Simulation summary

Crystal; Space group; System; Method; Calculated smallest direct gap [eV]
SnGeSe2; P2_1/m; 2D form, 2-layer; rev-vdW-DF2; 0.876
LaCu2InO4 (010); C2/m; film thickness 9.1 Å; HSE06; 2.501
W2Se3Te; Pmn2_1; -; r2SCAN; 1.164
BiSb5Se3Te6; Cm; sheet, 2 layers; LDA; 0.471
HfTiO4; P2_1/m; -; HSEsol; 5.201
LaYO3 (11-20); P3m1; film thickness 7.6 Å; PBEsol; 3.129
SnGeO4 (100); P-42_1m; film thickness 7.0 Å; PBE; 1.711
In3P2As; P3m1; (11-20) surface, 6.4 Å film; HSE06@PBE; 1.517